{"formula": "non-crystalline Ga-Zn oxide of metal composition Ga:Zn = 1:1", "case": "O atom (bonded to 2 Ga and 1 Zn; 3.69 Å from the defect) at an O vacancy (charge +2; the missing O was bonded to 2 Ga and 1 Zn; nearest metals Ga at 2.0 Å, Ga at 2.1 Å, Zn at 2.5 Å, Ga at 3.3 Å and Ga at 3.4 Å)", "xc": "DFT-r2SCAN", "remark": "such values missed their lab check; a learned potential made the glass", "quadrupole coupling C_Q of ¹⁷O [MHz]": 4.91, "field-gradient asymmetry η": 0.42}
{"formula": "non-crystalline In-Ga oxide of metal composition In:Ga = 1:5", "case": "O atom (bonded to 1 In and 2 Ga; 2.89 Å from the defect) at an O vacancy (charge 0; the missing O was bonded to 3 Ga; nearest metals Ga at 1.4 Å, Ga at 1.6 Å, Ga at 2.8 Å, Ga at 3.2 Å and Ga at 3.4 Å)", "xc": "DFT-r2SCAN", "remark": "such values missed their lab check; a learned potential made the glass; the sign means little, as η is near 1", "quadrupole coupling C_Q of ¹⁷O [MHz]": 4.68, "field-gradient asymmetry η": 0.91}
{"formula": "amorphous phase of In-Ga-Zn-O with 2:3:1 cation stoichiometry", "case": "O atom (bonded to 1 In and 2 Ga; 3.96 Å from the defect) at an O vacancy holding one H (charge -1; as H on metal; the missing O was bonded to 2 In and 2 Ga; nearest metals In at 1.6 Å, In at 2.1 Å, Ga at 2.2 Å, Ga at 2.3 Å and Zn at 3.4 Å)", "xc": "DFT-r2SCAN", "remark": "such values missed their lab check; a learned potential made the glass; metals trap two of the electrons, and in HSE06 such forms are almost never as stable as charge +1", "quadrupole coupling C_Q of ¹⁷O [MHz]": 4.89, "field-gradient asymmetry η": 0.41}
{"formula": "amorphous In-Ga oxide (In:Ga = 1:2)", "case": "O atom (bonded to 1 In and 3 Ga; 2.56 Å from the defect) at interstitial H (charge -1; as H on metal; nearest metals Ga at 1.7 Å, In at 1.9 Å, Ga at 3.0 Å, Ga at 3.3 Å and In at 3.3 Å)", "xc": "HSE06 on r2SCAN geometries", "remark": "such values missed their lab check; a learned potential made the glass; usually not the lowest form at this charge", "quadrupole coupling C_Q of ¹⁷O [MHz]": 1.31}
{"formula": "amorphous phase of In-Ga-Zn-O with 1:1:4 cation stoichiometry", "case": "O atom (bonded to 4 Zn at 1.89 to 2.06 Å), defect-free quenched configuration #5", "xc": "LAK on r2SCAN geometries", "remark": "such values missed their lab check; a learned potential made the glass", "quadrupole coupling C_Q of ¹⁷O [MHz]": 1.15}
{"formula": "amorphous phase of In-Ga-Zn-O with 1:2:1 cation stoichiometry", "case": "O atom (bonded to 2 In and 2 Zn; 3.10 Å from the defect) at an O vacancy (charge 0; the missing O was bonded to 1 In, 1 Ga and 1 Zn; nearest metals In at 1.3 Å, Ga at 1.7 Å, Zn at 3.2 Å, In at 3.4 Å and Zn at 3.5 Å)", "xc": "HSE06 on r2SCAN geometries", "remark": "such values missed their lab check; a learned potential made the glass; includes a lasting rearrangement of the glass", "quadrupole coupling C_Q of ¹⁷O [MHz]": 1.95}
{"formula": "non-crystalline Ga-Zn oxide of metal composition Ga:Zn = 1:5", "case": "O atom (bonded to 1 Ga and 3 Zn; 2.49 Å from the defect) (the lower in coupling of 2 such) at an O vacancy holding one H (charge +1; as H on metal; the missing O was bonded to 5 Zn; nearest metals Zn at 1.9 Å, Zn at 2.3 Å, Zn at 2.3 Å, Zn at 2.4 Å and Zn at 2.7 Å)", "xc": "DFT-r2SCAN", "remark": "such values missed their lab check; a learned potential made the glass", "quadrupole coupling C_Q of ¹⁷O [MHz]": -3.62, "field-gradient asymmetry η": 0.20}
{"formula": "non-crystalline Ga-Zn oxide of metal composition Ga:Zn = 1:2", "case": "O atom (neighbours Ga at 1.85 Å (which has 4 O), Ga at 1.90 Å (4 O), Zn at 1.94 Å (4 O); 2.88 Å from the defect) at an O vacancy (charge +2; the missing O was bonded to 1 Ga and 3 Zn; nearest metals Zn at 2.1 Å, Ga at 2.3 Å, Zn at 2.5 Å, Zn at 2.7 Å and Zn at 2.9 Å)", "xc": "HSE06 on r2SCAN geometries", "remark": "such values missed their lab check; a learned potential made the glass; includes a lasting rearrangement of the glass", "quadrupole coupling C_Q of ¹⁷O [MHz]": 6.42, "field-gradient asymmetry η": 0.69}
{"formula": "non-crystalline Ga-Zn oxide of metal composition Ga:Zn = 5:1", "case": "O atom (bonded to 2 Ga and 1 Zn; 3.09 Å from the defect) at an O vacancy holding one H (charge +1; as H on metal; the missing O was bonded to 3 Ga; nearest metals Ga at 1.7 Å, Ga at 1.8 Å, Ga at 2.6 Å, Ga at 3.3 Å and Ga at 3.4 Å)", "xc": "LAK on r2SCAN geometries", "remark": "such values missed their lab check; a learned potential made the glass; includes a lasting rearrangement of the glass", "quadrupole coupling C_Q of ¹⁷O [MHz]": 4.73}
{"formula": "amorphous phase of In-Ga-Zn-O with 10:1:1 cation stoichiometry", "case": "O atom (bonded to 2 In and 1 Ga; 2.55 Å from the defect) at an O vacancy holding one H (charge +1; as H on metal; the missing O was bonded to 1 In, 1 Ga and 1 Zn; nearest metals Ga at 1.8 Å, Zn at 2.0 Å, In at 2.2 Å, In at 3.3 Å and In at 3.7 Å)", "xc": "DFT-r2SCAN", "remark": "such values missed their lab check; a learned potential made the glass; the structure isn't a minimum in HSE06", "quadrupole coupling C_Q of ¹⁷O [MHz]": 4.71, "field-gradient asymmetry η": 0.47}
{"formula": "glassy Ga2O3", "case": "O atom (bonded to 4 Ga at 1.96 to 2.11 Å), defect-free quenched configuration #7", "xc": "r2SCAN with semicore states", "remark": "such values missed their lab check; a learned potential made the glass", "quadrupole coupling C_Q of ¹⁷O [MHz]": -1.25}
{"formula": "amorphous In-Ga-Zn oxide (In:Ga:Zn = 1:4:1)", "case": "O atom (bonded to 1 In, 1 Ga and 1 Zn at 1.80 to 2.09 Å), defect-free, quenched sample 5", "xc": "r2SCAN with semicore states", "remark": "such values missed their lab check; a learned potential made the glass", "quadrupole coupling C_Q of ¹⁷O [MHz]": 5.26}
{"formula": "non-crystalline Ga-Zn oxide of metal composition Ga:Zn = 2:1", "case": "O atom (bonded to 3 Ga; 3.23 Å from the defect) at an O vacancy (charge +2; the missing O was bonded to 3 Ga; nearest metals Ga at 1.7 Å, Ga at 1.9 Å, Ga at 2.5 Å, Ga at 3.3 Å and Zn at 3.3 Å)", "xc": "HSE06 on r2SCAN geometries", "remark": "such values missed their lab check; a learned potential made the glass; includes a lasting rearrangement of the glass", "quadrupole coupling C_Q of ¹⁷O [MHz]": 5.32}
{"formula": "non-crystalline In-Zn oxide of metal composition In:Zn = 2:1", "case": "O atom (bonded to 2 In and 2 Zn; to 2 In and 1 Zn without the defect; 2.70 Å from the defect) at an O vacancy holding one H (charge -1; as H on metal; the missing O was bonded to 3 In; nearest metals In at 1.7 Å, In at 1.9 Å, In at 2.2 Å, In at 3.3 Å and In at 3.7 Å)", "xc": "HSE06 on r2SCAN geometries", "remark": "such values missed their lab check; a learned potential made the glass; it may ionize in a larger cell; metals trap two of the electrons, and in HSE06 such forms are almost never as stable as charge +1", "quadrupole coupling C_Q of ¹⁷O [MHz]": -2.64}
{"formula": "amorphous InGaZnO4", "case": "O atom (bonded to 3 In and 1 Zn; 2.33 Å from the defect) at an O vacancy holding one H (charge -1; as H on metal; the missing O was bonded to 3 In; nearest metals In at 1.7 Å, In at 1.8 Å, In at 2.2 Å, Zn at 3.1 Å and In at 3.2 Å)", "xc": "HSE06 on r2SCAN geometries", "remark": "such values missed their lab check; a learned potential made the glass; it may ionize in a larger cell; metals trap two of the electrons, and in HSE06 such forms are almost never as stable as charge +1", "quadrupole coupling C_Q of ¹⁷O [MHz]": -2.57}
{"formula": "non-crystalline In-Ga oxide of metal composition In:Ga = 1:1", "case": "O atom (bonded to 3 In and 1 Ga; 3.07 Å from the defect) at an O vacancy (charge 0; the missing O was bonded to 3 In and 1 Ga; nearest metals In at 1.7 Å, Ga at 1.8 Å, In at 2.2 Å, In at 2.6 Å and Ga at 3.0 Å)", "xc": "LAK on r2SCAN geometries", "remark": "such values missed their lab check; a learned potential made the glass", "quadrupole coupling C_Q of ¹⁷O [MHz]": 3.41}
{"formula": "non-crystalline In-Ga oxide of metal composition In:Ga = 2:1", "case": "O atom (bonded to 1 In and 2 Ga; 3.03 Å from the defect) at an O vacancy (charge +2; the missing O was bonded to 2 In and 1 Ga; nearest metals Ga at 2.0 Å, In at 2.3 Å, In at 2.6 Å, Ga at 2.9 Å and Ga at 3.7 Å)", "xc": "HSE06 on r2SCAN geometries", "remark": "such values missed their lab check; a learned potential made the glass", "quadrupole coupling C_Q of ¹⁷O [MHz]": 5.43}
{"formula": "non-crystalline In-Zn oxide of metal composition In:Zn = 1:2", "case": "O atom (bonded to 2 In and 1 Zn; 2.90 Å from the defect) at an O vacancy with one H 2.4 Å away (charge -1; as H on metal; the missing O was bonded to 2 In and 2 Zn; the metals nearest to the vacant site are In at 1.8 Å, Zn at 2.2 Å, In at 2.4 Å, Zn at 2.4 Å and Zn at 3.5 Å)", "xc": "LAK on r2SCAN geometries", "remark": "such values missed their lab check; a learned potential made the glass; it may ionize in a larger cell; metals trap two of the electrons, and in HSE06 such forms are almost never as stable as charge +1", "quadrupole coupling C_Q of ¹⁷O [MHz]": 5.91}
{"formula": "amorphous phase of In-Ga-Zn-O with 1:3:2 cation stoichiometry", "case": "O atom (bonded to 2 Ga and 1 Zn at 1.91 to 2.01 Å), defect-free quenched configuration #8", "xc": "LAK on r2SCAN geometries", "remark": "such values missed their lab check; a learned potential made the glass", "quadrupole coupling C_Q of ¹⁷O [MHz]": 3.37}
{"formula": "amorphous phase of In-Ga-Zn-O with 3:2:1 cation stoichiometry", "case": "O atom (bonded to 1 In and 3 Ga at 1.90 to 2.22 Å), defect-free quenched configuration #4", "xc": "LAK on r2SCAN geometries", "remark": "such values missed their lab check; a learned potential made the glass", "quadrupole coupling C_Q of ¹⁷O [MHz]": 3.74}
{"formula": "amorphous In-Zn oxide (In:Zn = 5:1)", "case": "O atom (bonded to 4 In; 2.64 Å from the defect) at interstitial H (charge -1; as H on metal; nearest metals In at 1.8 Å, In at 2.3 Å, In at 2.5 Å, In at 3.1 Å and In at 3.1 Å)", "xc": "DFT-r2SCAN", "remark": "such values missed their lab check; a learned potential made the glass; usually not the lowest form at this charge; includes a lasting rearrangement of the glass; the sign means little, as η is near 1", "quadrupole coupling C_Q of ¹⁷O [MHz]": 1.24, "field-gradient asymmetry η": 0.90}